crystal  symmetry  functional  result
La2Ag4Al5  Immm  r²SCAN  rigidity modulus 41.9 GPa; elastic modulus 107 GPa; Poisson's ratio σ 0.27; ρ_calc 6.01 g cm⁻³; bulk modulus −V(∂P/∂V) 76.2 GPa; universal elastic anisotropy index 0.20
Ti8NiRh3  P4/mmm  r²SCAN  interband imaginary permittivity ε″ at 0.5 eV 57; interband imaginary permittivity ε″ at 0.75 eV 59; interband imaginary permittivity ε″ at 1 eV 42; interband imaginary permittivity ε″ at 1.25 eV 36; interband imaginary permittivity ε″ at 1.5 eV 31; interband imaginary permittivity ε″ at 2 eV 34
AgZrGe2O7  C2  r²SCAN  largest sphere-integrated spin magnetisation 0.46 Bohr magnetons
SrP2O6 (strontium metaphosphate)  P2_1  r²SCAN  hole eff. mass (7° from bc-plane normal) 41 m_e; hole effective mass at 7° from the c axis 46 m_e